Computed values

| compound | symmetry | case | functional | remark | result | measured |
|---|---|---|---|---|---|---|
| SrPbSn2O6 | Amm2 | +3% uniaxial strain along [010], other dimensions held | DFT (PBE) | doubtful | direction-averaged hole mass mh (harmonic mean) 1.880 m_e; E_strain 7.399 meV per atom | - |
| BaSrHf2O6 | Pmm2, orthorhombic | ε_biax = +3% in the (100) plane | DFT (PBEsol) | doubtful | direction-averaged hole mass mh (harmonic mean) 1.603 m_e | - |
| ScInN2 | P3m1 | at 5 GPa | TASK | doubtful | direction-averaged hole mass mh (harmonic mean) 0.710 m_e | - |
| ZrSn3S8 | - | 2D form, biaxially strained in plane by -2.4% | DFT (PBE) | - | direction-averaged hole mass mh (harmonic mean) 0.351 m_e; E_strain 12.59 meV per atom; average in-plane stress (tensile positive) -2.223 N/m | - |
| 15R-SiC | R3m | +2.4% biaxial strain in the (0001) plane | DFT (PBEsol) | - | direction-averaged hole mass mh (harmonic mean) 0.517 m_e; E_strain 20.93 meV per atom; mean in-plane normal stress in the tension-positive convention 12.95 GPa | unstrained SiC (phase not stated): hole mass 1 m_e |
| Pb2ZrTiO6 | P4mm | - | r2SCAN meta-GGA | - | direction-averaged hole mass mh (harmonic mean) 0.554 m_e | - |
| LaYTa2O8 | P2, monoclinic | ε_biax = +2.4% in the (001) plane | DFT (PBE) | doubtful | direction-averaged hole mass mh (harmonic mean) 2.916 m_e | - |
| NaAgSe | I4/mmm, tetragonal | - | DFT (PBE) | - | direction-averaged hole mass mh (harmonic mean) 1.003 m_e; C11 20.35 GPa; C12 22.19 GPa; C13 8.37 GPa; C33 41.39 GPa | - |
| MgZn2O3 | P3m1, trigonal | - | DFT (PBE) | - | direction-averaged hole mass mh (harmonic mean) 0.862 m_e | - |
| InAl4N5 | R-3m | -2.25% biaxial strain in the (0001) plane | DFT (PBEsol) | - | direction-averaged hole mass mh (harmonic mean) 0.652 m_e; E_strain 19.27 meV per atom; mean in-plane normal stress in the tension-positive convention -15.44 GPa | - |
| SD-Li2PNO2 | - | ε_biax = +1% in the (010) plane | revPBE+D3(BJ) | doubtful | direction-averaged hole mass mh (harmonic mean) 5.210 m_e | - |
| Li8SnO6 | R-3, rhombohedral | ε_biax = -2% in the (10-10) plane | DFT (PBEsol) | doubtful | direction-averaged hole mass mh (harmonic mean) 1.570 m_e | - |
| Al4TeSe2S | R3m, rhombohedral | - | DFT-LDA | - | direction-averaged hole mass mh (harmonic mean) 0.303 m_e; Hill-averaged shear modulus GH 19.18 GPa; Young's modulus (Voigt–Reuss–Hill average) 47.73 GPa; C11 97.61 GPa; C12 24.97 GPa | - |
| CoCl2 | P-3m1 | - | r2SCAN+rVV10 | doubtful | direction-averaged hole mass mh (harmonic mean) 8.699 m_e | - |
| Li2Nb4O11 | C2/m, monoclinic | at p = 6 GPa | rev-vdW-DF2 | doubtful | direction-averaged hole mass mh (harmonic mean) 1.896 m_e | - |
| WSSe | - | 2D form, biaxially strained in plane by -1% | r2SCAN meta-GGA | - | direction-averaged hole mass mh (harmonic mean) 0.449 m_e; E_strain 3.468 meV per atom; average in-plane stress (tensile positive) -1.793 N/m | - |
| SnS2 | Fd-3m, cubic | uniaxially strained by -0.8% along [111] | DFT (PBEsol) | - | direction-averaged hole mass mh (harmonic mean) 0.778 m_e; E_strain 0.410 meV per atom; uniaxial stress (+ tensile, − compressive) -0.656 GPa | - |
| ScGaAl4N6 | P3m1, trigonal | - | DFT (PBE) | - | direction-averaged hole mass mh (harmonic mean) 0.755 m_e | - |
| HfPtS4 | P2/m, monoclinic | - | PBE+D3(BJ) | - | direction-averaged hole mass mh (harmonic mean) 0.575 m_e | - |
| InAl5N6 | Cm, monoclinic | uniaxially strained by -1% along [100] | PBEsol+D3(BJ) | - | direction-averaged hole mass mh (harmonic mean) 0.868 m_e | - |
| Mg3ZnS2Se2 | P3m1 | - | mBJ | - | direction-averaged hole mass mh (harmonic mean) 0.837 m_e | - |
| SrCaHf2O6 | Pmm2, orthorhombic | - | DFT (PBEsol) | doubtful | direction-averaged hole mass mh (harmonic mean) 1.753 m_e | - |
| Li3PS4 | I-42m | - | DFT (PBE) | - | direction-averaged hole mass mh (harmonic mean) 1.437 m_e | - |
| NbVO5 | Cm, monoclinic | ε_biax = +3% in the (001) plane | DFT (PBEsol) | - | direction-averaged hole mass mh (harmonic mean) 2.299 m_e; E_strain 22.18 meV per atom; mean in-plane normal stress in the tension-positive convention 7.790 GPa | - |